Simulation summary

HSE predicts that Zr-site Rh (Rh_Zr) in ordered Hf0.5Zr0.5O2 (No. 65) (remark: less sure for a partly filled d or f shell; the host's gap may be too narrow) has a trap level E_t − E_v (2-/3-) of 4.47 eV and a trap depth E_c − E_t (2-/3-) of 0.89 eV.

HSE gives a C–C defect pair (C_O–C_O) in alpha-alumina (lowest formation energy configuration for each q) (remark: not checked against measurements) a trap level E_t − E_v (2+/+) of 3.59 eV, a pressure coefficient of ε(+2/+1) − E_V of -8 meV/GPa and a pressure coefficient of E_C − ε(+2/+1) of 59 meV/GPa.

DD-r2SCAN gives a Ge–H defect pair (Ge_Si–H_i) in α-quartz silica (No. 154) (lowest formation energy configuration for each q) (remark: not checked against measurements) a trap level E_t − E_v (+/-) of 6.61 eV, a pressure coefficient of ε(+1/-1) − E_V of 115 meV/GPa and a pressure coefficient of E_C − ε(+1/-1) of 14 meV/GPa.

DD-r2SCAN predicts that a S–H defect pair (S_As–H_i) in cubic gallium arsenide (spin magnetic moments of 0 and 1 μB in charge states +2 and +1, respectively, metastable in charge state +2) (remark: one charge is never the lowest (negative U); the pair isn't bound at some charges) has a trap level E_t − E_v (2+/+) of 0.48 eV and a trap depth E_c − E_t (2+/+) of 0.87 eV.

r2SCAN+rVV10 with HSE06 band edges predicts that As-site Nb (Nb_As) in α-arsenic triselenide (site 4e (3 × Se, mean bond length 2.43 Å)) (remark: less sure for a partly filled d or f shell) has a trap level E_t − E_v (2+/+) of 0.52 eV, a trap depth E_c − E_t (2+/+) of 1.48 eV, a trap level E_t − E_v (+/0) of 0.88 eV and a trap depth E_c − E_t (+/0) of 1.11 eV.

r2SCAN+rVV10 gives single Pt adatom on a freestanding 1T-HfSe2 monolayer (remark: such values missed their lab check) a trap level E_t − E_v (0/-) of 1.00 eV, a trap depth E_c − E_t (0/-) of -0.05 eV and a CTL (0/-1) w.r.t. vacuum of -4.90 eV.

HSE gives an interstitial As atom (As_i) in tetragonal ordered In0.5Al0.5P (No. 115) (remark: a lower state may be missing; a charge may not be stable; this method missed its lab check) a trap level E_t − E_v (3+/+) of 0.03 eV and a trap depth E_c − E_t (3+/+) of 2.24 eV.

r2SCAN+rVV10 with spin–orbit coupling predicts that Zr substituting for B in free-standing single-layer h-BN (remark: the electrons may not be bound; such values missed their lab check) has a trap level E_t − E_v (0/-) of 4.83 eV and a CTL (0/-1) w.r.t. vacuum of -1.21 eV.

rev-vdW-DF2 gives Cl_ad on free-standing ML 2H-WS2 at 4% tensile biaxial strain (remark: such values missed their lab check) a trap level E_t − E_v (+/0) of -0.15 eV, a trap depth E_c − E_t (+/0) of 1.15 eV, a CTL (+1/0) w.r.t. vacuum of -5.88 eV, a trap level E_t − E_v (0/-) of 0.74 eV, a trap depth E_c − E_t (0/-) of 0.27 eV and a CTL (0/-1) w.r.t. vacuum of -5.00 eV.

HISS predicts that Bi on Zn's site in wurtzite ZnO (P63mc) (net spin 0 μB at charge +3 and 1 μB at charge +2) (remark: this method missed its lab check) has a trap level E_t − E_v (3+/2+) of 0.65 eV and a trap depth E_c − E_t (3+/2+) of 2.81 eV.

r²SCAN predicts that Tc on Ti's site in rutile TiO2 (P42/mnm) (net spin 3 μB at charge 0 and 2 μB at charge -1) (remark: one charge would lose its carrier to a band; depends on the cell's size; this method missed its lab check) has a trap level E_t − E_v (0/-) of 2.22 eV and a trap depth E_c − E_t (0/-) of 0.00 eV.

DD-RSH-CAM gives an interstitial W atom (W_i) in tetragonal ordered AlSb0.5As0.5 (No. 115) (ordered phase of the alloy) (remark: a lower state may be missing; spin-orbit coupling matters here, and is left out; less sure for a partly filled d or f shell; this method missed its lab check) a trap level E_t − E_v (+/0) of 0.93 eV and a trap depth E_c − E_t (+/0) of 0.50 eV.

HSE gives Sn-site Os (Os_Sn) in rutile tin dioxide (No. 136) (lowest formation energy configuration for each q) (remark: not checked against measurements) a trap level E_t − E_v (2+/+) of 0.92 eV, a pressure coefficient of ε(+2/+1) − E_V of 4 meV/GPa and a pressure coefficient of E_C − ε(+2/+1) of 52 meV/GPa.

HSE06 on r2SCAN geometries predicts that an extra Fe atom in hydrogenated amorphous silicon carbonitride (SiCN:H) with 39% H (mean over cells' lowest sites) (remark: not checked against measurements; the glass is a bond-switching model) has a trap level E_t − E_v (2+/+) of 1.56 eV, a trap level E_t − E_v (+/0) of 1.69 eV and a trap level E_t − E_v (0/-) of 3.41 eV.

r2SCAN with HSE06 band edges predicts that Te-site Bi (Bi_Te) in alpha-tellurium dioxide (No. 92) (remark: a charge may not be stable; spin-orbit coupling matters here, and is left out; the host's gap may be too narrow; the carriers probably lie mostly on the host's atoms; this method missed its lab check) has a trap level E_t − E_v (+/-) of 1.04 eV and a trap depth E_c − E_t (+/-) of 3.12 eV.

HISS predicts that N on O's site in bixbyite In2O3 (Ia-3) (net spin 0 μB at charge +5 and 1 μB at charge +4) (remark: it has rearranged away from the named sites; an unsure charge correction; the same atoms are lower as another defect; the host itself traps this carrier about as well; this method missed its lab check) has a trap level E_t − E_v (5+/4+) of 0.54 eV and a trap depth E_c − E_t (5+/4+) of 3.00 eV.